Computed values

crystal	space group	method	remark	result
YHf2P3	#164	DFT (r2SCAN)	-	bare intraband plasma frequency ħω_p 4.73 eV; minimum unscreened plasma energy over polarizations 3.94 eV; lowest plasmon frequency 18.53 eV; solar-weighted absorptance of an optically thick sample 48 %; daylight transmission at 10 nm thickness 51 %; hyperbolic bandwidth 0.00 eV
Pb(OH)Cl	#62	DFT (r2SCAN)	-	hole mass along the b-axis 1.1 m_e; effective hole mass along the crystallographic c axis 2.0 m_e; a-axis hole effective mass 2.5 m_e
Zr2IrGa	#11	DFT (r2SCAN)	-	electric field gradient Vzz at Ga 9.14 ×10²¹ V/m²; EFG asymmetry parameter η at the Ga site 0.30; Ga NQCC (absolute value) 37.8 MHz; highest nuclear quadrupole resonance frequency of gallium 19.2 MHz
Rb2PoAt6	#87	r2SCAN+rVV10	-	electric field gradient Vzz at Rb -1.49 ×10²¹ V/m²; EFG asymmetry parameter η at the Rb site 0.00; Rb NQCC (absolute value) 4.80 MHz; highest nuclear quadrupole resonance frequency of rubidium 2.40 MHz; electric field gradient Vzz at Po 10.4 ×10²¹ V/m²; EFG asymmetry parameter η at the Po site 0.00
CaFeB14	Imma	DFT (r2SCAN)	-	energy separation to the next valence band of the same spin 0.00 eV
BaIn2	#74	DFT (r2SCAN)	-	In NQCC (absolute value) 36.0 MHz; highest nuclear quadrupole resonance frequency of indium 5.86 MHz
LaMgCuGa	F-43m	DFT (r2SCAN)	-	5d-projected local density of states at the Fermi level per eV per lanthanum atom 0.64; 4f-projected local density of states at the Fermi level per eV per lanthanum atom 0.10; 3d-projected local density of states at the Fermi level per eV per copper atom 0.082; 4s-projected local density of states at the Fermi level per eV per gallium atom 0.023; 4p-projected local density of states at the Fermi level per eV per gallium atom 0.50
CuCoOS	#11	DFT (r2SCAN)	-	volume per atom 14.5 Å³/atom
YInO3	#194	DFT (r2SCAN)	-	electric field gradient Vzz at Y 13.3 ×10²¹ V/m²; EFG asymmetry parameter η at the Y site 0.00; electric field gradient Vzz at In -8.97 ×10²¹ V/m²; EFG asymmetry parameter η at the In site 0.00; In NQCC (absolute value) 167 MHz; highest nuclear quadrupole resonance frequency of indium 27.9 MHz
ordered RhGa0.5Al0.5	#123	DFT (r2SCAN)	-	intraband plasma frequency 4.98 eV; vF,rms 7.03 ×10⁵ m/s; ρλ 16.5 ×10⁻¹⁶ Ω m²; lowest free-carrier plasma energy 4.66 eV; Drude plasma energy (maximum over directions) 5.14 eV; best-axis ρλ 15.7 ×10⁻¹⁶ Ω m²
BaMg6Ga4	#187	DFT (r2SCAN)	-	real part of the dielectric function at 633 nm -5.5; ε2 at 633 nm 38
Ca3Al11	#71	DFT (r2SCAN)	metallic, and in good metals electrons carry most of the heat	ratio of bulk modulus to shear modulus 1.85; longitudinal elastic wave velocity (vl) 6.61 km s⁻¹; shear-wave speed cs 3.71 km s⁻¹; vm 4.13 km s⁻¹; characteristic Debye temperature Θ 451 K; minimum lattice contribution to the thermal conductivity 1.1 W/m-K
HfRh4Zn2Al	P4/mmm	DFT (r2SCAN)	-	B0 203 GPa
C9H12O4	#2	r2SCAN+rVV10	-	formation enthalpy -0.41 eV per atom
La2MnIr4Ge3	#115	DFT (r2SCAN)	-	ρλ product along the least favorable axis 42.7 ×10⁻¹⁶ Ω m²
PbHBrF2	P21/m	DFT (r2SCAN)	-	average electron effective mass 0.58 m_e
SrPdF6	#148	DFT (r2SCAN)	-	B0 20 GPa
Cu2WS4	#111	r2SCAN+rVV10	-	hole effective mass mh* in the (001) plane 1.2 m_e; effective hole mass along the crystallographic c axis 1.1 m_e
Ti5Mn4Fe	#123	DFT (r2SCAN)	-	volume per atom 13.7 Å³/atom
C5H12CuN2O4	#2	r2SCAN+rVV10	-	11 component of the elastic stiffness tensor in Voigt notation 25.4 GPa; 12 component of the elastic stiffness tensor in Voigt notation 11.5 GPa; 13 component of the elastic stiffness tensor in Voigt notation 13.4 GPa; 22 component of the elastic stiffness tensor in Voigt notation 26.8 GPa; 23 component of the elastic stiffness tensor in Voigt notation 13.4 GPa; 33 component of the elastic stiffness tensor in Voigt notation 22.4 GPa
Fe4SnP12	#204	DFT (r2SCAN)	-	electric field gradient Vzz at Fe 6.39 ×10²¹ V/m²; EFG asymmetry parameter η at the Fe site 0.00; electric field gradient Vzz at Sn 0.00 ×10²¹ V/m²; electric field gradient Vzz at P -5.59 ×10²¹ V/m²; EFG asymmetry parameter η at the P site 0.72
Li2UHf2Se6	#12	DFT (r2SCAN)	-	μ0M 0.15 T; DOS spin polarization at EF 7 %
V5Mo4Cr2	#2	DFT (r2SCAN)	-	formation enthalpy -0.02 eV per atom
cordylite-(Ce) NaBaCe2(CO3)4F	-	r2SCAN+U	-	shear modulus G 34.7 GPa; Young's modulus E 91.4 GPa; Poisson's ratio ν 0.32; volumetric mass density 4.50 g cm⁻³; modulus of hydrostatic compression 82.1 GPa; universal elastic anisotropy (AU) 0.60